Task: estimate the transition-state theory on HSE06-D3(BJ)//r²SCAN+rVV10 result for trimethoxy(propyl)silane adsorbed on amorphous SiO2 surface with an OH density of 4.1 nm⁻² (slab cell with a surface area of 1.45 nm²) (remark: not checked against measurements; one patch of a glass that a learned potential made; the slab has a lower form).
Answer: Arrhenius activation energy of molecular desorption (250 °C) 1.44 eV, log10 of the rate constant of molecular desorption in s⁻¹ (150 °C) 3.4, log10 of the rate constant of molecular desorption in s⁻¹ (250 °C) 6.7, log10 of the rate constant of molecular desorption in s⁻¹ (350 °C) 8.9 and log10 of the rate constant of molecular desorption in s⁻¹ (450 °C) 10.5

Q: What does transition-state theory on optB88-vdW//r²SCAN+rVV10 give for 1,2,4-triazole adsorbed on clean Ru(0001) surface (slab cell with a surface area of 1.01 nm²) (remark: not checked against measurements)?
A: The Arrhenius activation energy of molecular desorption (250 °C) is 1.14 eV, the log10 of the rate constant of molecular desorption in s⁻¹ (150 °C) is 4.6, the log10 of the rate constant of molecular desorption in s⁻¹ (250 °C) is 7.2, the log10 of the rate constant of molecular desorption in s⁻¹ (350 °C) is 8.9 and the log10 of the rate constant of molecular desorption in s⁻¹ (450 °C) is 10.2.

Task: estimate the transition-state theory on r²SCAN+rVV10 result for tetrakis(dimethylamido)titanium adsorbed on a full inhibitor layer of butanethiol (bound by BuSH + OH* → C4H9S* + H2O; 2.7 per nm²) on amorphous TiO2 surface with an OH density of 4.1 nm⁻² (slab cell with a surface area of 1.46 nm²) (remark: not checked against measurements; one patch of a glass that a learned potential made; with estimated vibrations).
Answer: Arrhenius activation energy of molecular desorption (250 °C) 1.38 eV, log10 of the prefactor of molecular desorption in s⁻¹ (250 °C) 24.3, log10 of the rate constant of molecular desorption in s⁻¹ (150 °C) 7.9 and log10 of the rate constant of molecular desorption in s⁻¹ (250 °C) 11.1

Q: What does transition-state theory on HSE06-D3(BJ)//r²SCAN+rVV10 give for HfCl4 adsorbed on a full inhibitor layer of benzenethiol (bound by PhSH + OH* → C6H5S* + H2O; 4.2 per nm²), less one molecule per cell, on amorphous HfO2 surface with an OH density of 6.7 nm⁻² (slab cell with a surface area of 1.19 nm²) (remark: not checked against measurements; one patch of a glass that a learned potential made; with estimated vibrations)?
A: The Arrhenius activation energy of molecular desorption (250 °C) is 1.48 eV, the log10 of the rate constant of molecular desorption in s⁻¹ (150 °C) is 0.9, the log10 of the rate constant of molecular desorption in s⁻¹ (250 °C) is 4.3 and the log10 of the rate constant of molecular desorption in s⁻¹ (350 °C) is 6.6.

Q: What does transition-state theory on rev-vdW-DF2//r²SCAN+rVV10 give for MoOCl4 adsorbed on a full inhibitor layer of 3-hexyne (bound by hexyne → C6H9* + ½ H2; 3.3 per nm²), less one molecule per cell, on clean Mo(110) surface (slab cell with a surface area of 1.54 nm²) (remark: not checked against measurements; with estimated vibrations)?
A: The Arrhenius activation energy of molecular desorption (400 °C) is 4.14 eV, the log10 of the rate constant of molecular desorption in s⁻¹ (250 °C) is -22.4, the log10 of the rate constant of molecular desorption in s⁻¹ (400 °C) is -13.5 and the log10 of the rate constant of molecular desorption in s⁻¹ (550 °C) is -7.8.

Task: estimate the transition-state theory on r²SCAN+rVV10 result for Mo(CO)6 adsorbed on a full inhibitor layer of butyltrihydroxysilane (bound by Si(nBu)(OH)3 + OH* → SiC4H11O3* + H2O; 3.6 per nm²), less one molecule per cell, on amorphous Al2O3 surface with an OH density of 7.2 nm⁻² (slab cell with a surface area of 1.11 nm²) (remark: not checked against measurements; one patch of a glass that a learned potential made; the reference layer relaxed to a lower form; the slab has a lower form; with estimated vibrations).
Answer: Arrhenius activation energy of molecular desorption (250 °C) 0.61 eV, log10 of the prefactor of molecular desorption in s⁻¹ (250 °C) 16.4, log10 of the rate constant of molecular desorption in s⁻¹ (150 °C) 9.2, log10 of the rate constant of molecular desorption in s⁻¹ (250 °C) 10.6 and log10 of the rate constant of molecular desorption in s⁻¹ (350 °C) 11.5

Task: estimate the transition-state theory on optB88-vdW//r²SCAN+rVV10 result for HfCl4 adsorbed on a full inhibitor layer of trichloro(propyl)silane (bound by Si(nPr)Cl3 → SiC3H7* + 3 Cl*; 1.3 per nm²), less one molecule per cell, on clean W(110) surface (slab cell with a surface area of 1.48 nm²) (remark: not checked against measurements; with estimated vibrations).
Answer: Arrhenius activation energy of molecular desorption (250 °C) 2.69 eV, log10 of the rate constant of molecular desorption in s⁻¹ (150 °C) -13.7, log10 of the rate constant of molecular desorption in s⁻¹ (250 °C) -7.6 and log10 of the rate constant of molecular desorption in s⁻¹ (350 °C) -3.4

Task: estimate the transition-state theory on r²SCAN+rVV10 result for bis(ethylcyclopentadienyl)ruthenium adsorbed on a full inhibitor layer of HCOOH (bound by HCOOH → CHO2* + ½ H2; 6.7 per nm²) on clean Cu(111) surface (slab cell with a surface area of 1.48 nm²) (remark: not checked against measurements; with estimated vibrations).
Answer: Arrhenius activation energy of molecular desorption (250 °C) 0.87 eV, log10 of the prefactor of molecular desorption in s⁻¹ (250 °C) 18.2, log10 of the rate constant of molecular desorption in s⁻¹ (150 °C) 7.8, log10 of the rate constant of molecular desorption in s⁻¹ (250 °C) 9.8 and log10 of the rate constant of molecular desorption in s⁻¹ (350 °C) 11.2

Q: What does transition-state theory on HSE06-D3(BJ)//r²SCAN+rVV10 give for trimethoxy(propyl)silane adsorbed on hydroxylated m-ZrO2(-111) surface (4.5 bridging OH/nm²) (slab cell with a surface area of 1.33 nm²) (remark: not checked against measurements; includes a rearrangement of the surface)?
A: The Arrhenius activation energy of molecular desorption (250 °C) is 2.39 eV, the log10 of the rate constant of molecular desorption in s⁻¹ (150 °C) is -4.9, the log10 of the rate constant of molecular desorption in s⁻¹ (250 °C) is 0.5, the log10 of the rate constant of molecular desorption in s⁻¹ (350 °C) is 4.2 and the log10 of the rate constant of molecular desorption in s⁻¹ (450 °C) is 6.9.

Task: estimate the transition-state theory on r²SCAN+rVV10 result for MoCl5 adsorbed on a full inhibitor layer of acetylacetone (enol) (bound by Hacac + OH* → C5H7O2* + H2O; 2.8 per nm²), less one molecule per cell, on wz-CoO(0001) with 5.7 bridging OH nm⁻², as a model of the native oxide on cobalt (slab cell with a surface area of 1.40 nm²) (remark: not checked against measurements; a surface atom is drawn up, over an unknown barrier; with estimated vibrations).
Answer: Arrhenius activation energy of molecular desorption (400 °C) 4.50 eV, log10 of the prefactor of molecular desorption in s⁻¹ (400 °C) 17.7, log10 of the rate constant of molecular desorption in s⁻¹ (250 °C) -25.7, log10 of the rate constant of molecular desorption in s⁻¹ (400 °C) -16.0 and log10 of the rate constant of molecular desorption in s⁻¹ (550 °C) -9.9

Task: estimate the transition-state theory on optB88-vdW//r²SCAN+rVV10 result for bis(ethylbenzene)molybdenum adsorbed on H-terminated Si(100)-(2×1), one H per surface dimer atom (slab cell with a surface area of 1.18 nm²) (remark: not checked against measurements; a structure isn't fully relaxed; an electron probably moves on adsorption; crowded by its periodic images).
Answer: Arrhenius activation energy of molecular desorption (250 °C) 0.86 eV, log10 of the rate constant of molecular desorption in s⁻¹ (150 °C) 7.4, log10 of the rate constant of molecular desorption in s⁻¹ (250 °C) 9.4, log10 of the rate constant of molecular desorption in s⁻¹ (350 °C) 10.7 and log10 of the rate constant of molecular desorption in s⁻¹ (450 °C) 11.7

Q: What does transition-state theory on ωB97M-V//r²SCAN+rVV10 give for Mo(CO)6 adsorbed on a full inhibitor layer of benzotriazole (bound by benzotriazole + NH2* → C6H4N3* + NH3; 3.4 per nm²) on amorphous Si3N4 with 4.3 NH2 and 4.3 NH per nm² (1.16 nm² cell) (remark: not checked against measurements; one patch of a glass that a learned potential made; the slab has a lower form; with estimated vibrations)?
A: The Arrhenius activation energy of molecular desorption (250 °C) is 0.59 eV, the log10 of the rate constant of molecular desorption in s⁻¹ (150 °C) is 9.4, the log10 of the rate constant of molecular desorption in s⁻¹ (250 °C) is 10.8 and the log10 of the rate constant of molecular desorption in s⁻¹ (350 °C) is 11.7.

Task: estimate the transition-state theory on rev-vdW-DF2//r²SCAN+rVV10 result for MoO2Cl2 adsorbed on a full inhibitor layer of (dimethylamino)trimethylsilane (bound by SiMe3(NMe2) + H* → SiC3H9* + C2H7N; 3.9 per nm²), less one molecule per cell, on amorphous Ta2O5 surface with an OH density of 4.7 nm⁻² (slab cell with a surface area of 1.27 nm²) (remark: not checked against measurements; one patch of a glass that a learned potential made; the slab has a lower form; with estimated vibrations).
Answer: Arrhenius activation energy of molecular desorption (400 °C) 0.60 eV, log10 of the rate constant of molecular desorption in s⁻¹ (250 °C) 11.7 and log10 of the rate constant of molecular desorption in s⁻¹ (400 °C) 13.0

Task: estimate the transition-state theory on optB88-vdW//r²SCAN+rVV10 result for bis(ethylcyclopentadienyl)ruthenium adsorbed on a full inhibitor layer of thiophene (bound by thiophene → C4H3S* + ½ H2; 3.9 per nm²) on pristine (100) surface of TiN (slab cell with a surface area of 1.78 nm²) (remark: not checked against measurements; with estimated vibrations).
Answer: Arrhenius activation energy of molecular desorption (250 °C) 1.00 eV, log10 of the rate constant of molecular desorption in s⁻¹ (150 °C) 6.3, log10 of the rate constant of molecular desorption in s⁻¹ (250 °C) 8.6 and log10 of the rate constant of molecular desorption in s⁻¹ (350 °C) 10.1